[SevenNet-l3i5 (machine-learned potential)] MgCdZn₂O₄ (Amm2, no. 38): formation energy = -1.58 eV/atom
[PBE+D3(BJ)] CaCd₂P₂ (P3̄m1, no. 164): formation energy = -0.59 eV/atom
[PBE] PtPdSi₂ (Pmn2₁, no. 31) (remark: doubtful: it includes the strain energy of another functional's geometry): formation energy = -0.61 eV/atom
[PET-OMat-S+D3(BJ) (machine-learned potential)] WMoSe3Te (Pmn21), sheet, 1 layer: formation energy = -0.39 eV/atom
[SCAN] CdCl₂ (R3̄m, no. 166) (remark: doubtful: it includes the strain energy of another functional's geometry): formation energy = -1.36 eV/atom [experiment: formation enthalpy = -1.35 eV/atom (trigonal)]
[PBEsol] TiCo6Si2Ge4 (P-6m2): formation energy = -0.45 eV/atom
[PET-MAD-S 1.6 (machine-learned potential)] Hf₃ZrSn₄S₈Se₈, 2D form: formation energy = -1.03 eV/atom
[SevenNet-l3i5 (machine-learned potential)] AlIn3PAs3 (Amm2): formation energy = -0.30 eV/atom